## orthorhombic ruthenium diboride (100), 5.7 Å thick layer
WC results
density of states within about 0.2 eV of the Fermi energy: 0.360 states/eV per atom

## Sc$_{4}$GeS$_{3}$, (100) slab, about 8 Å thick, with indium in place of the outermost scandium
HSE06 hybrid DFT results
density of states within about 0.2 eV of the Fermi energy: 0.186 states/eV per atom

## tetragonal V$_{2}$WO$_{6}$ (001) (space group P4$_{2}$/mnm), 4.3 Å thick layer
r2SCAN meta-GGA results
density of states within about 0.2 eV of the Fermi energy: 0.314 states/eV per atom
spin polarization near E$_{F}$: 99.34 %
maximum atom-resolved spin moment: 1.728 μ_B

## vanadium(II) oxide (VO), (11$\bar{2}$0) slab, approximately 9 Å thick
r2SCAN meta-GGA results
remark: doubtful: the cells may be in different spin or electronic states, so their differences needn't come from the stated change
density of states within about 0.2 eV of the Fermi energy: 0.425 states/eV per atom

## Al$_{2}$Ir$_{2}$La, (100) slab, approximately 8 Å thick, indexed in the unit cell of the ordered structure
WC results
density of states within about 0.2 eV of the Fermi energy: 0.563 states/eV per atom

## In$_{5}$Nb$_{2}$, (100) slab, approximately 10 Å thick
DFT (PBEsol) results
density of states within about 0.2 eV of the Fermi energy: 0.838 states/eV per atom

## monoclinic Al$_{3}$Ga$_{2}$O$_{8}$ (100) (space group C2/m), 13.5 Å thick layer
HSEsol results
density of states within about 0.2 eV of the Fermi energy: 0.390 states/eV per atom

## Mo2Rh2Pt5 (space group C2/m), (100) surface, 12.4 Å film
r2SCAN meta-GGA results
density of states within about 0.2 eV of the Fermi energy: 0.925 states/eV per atom

## PtAg2Cu4 (space group R3m)
DFT (PBEsol) results
density of states within about 0.2 eV of the Fermi energy: 0.322 states/eV per atom
isotropic shear modulus μ (Hill approximation): 50.01 GPa
aggregate Young's modulus Y (VRH): 136.1 GPa
c$_{11}$: 258.5 GPa
c$_{12}$: 136.7 GPa
c$_{13}$: 109.0 GPa

## Cu4Zn4Al (space group I4/mmm)
MS-PBEl results
density of states within about 0.2 eV of the Fermi energy: 0.223 states/eV per atom

## Mn3Au4 (space group I4/mmm), (110) surface, 11.7 Å film
DFT (PBEsol) results
remark: not the ground state
density of states within about 0.2 eV of the Fermi energy: 0.625 states/eV per atom
spin polarization near E$_{F}$: -42.55 %
maximum atom-resolved spin moment: 4.059 μ_B

## tetragonal NiRuCaSi$_{2}$ (100) (space group I$\bar{4}$m2), 7.9 Å thick layer
r2SCAN meta-GGA results
density of states within about 0.2 eV of the Fermi energy: 0.457 states/eV per atom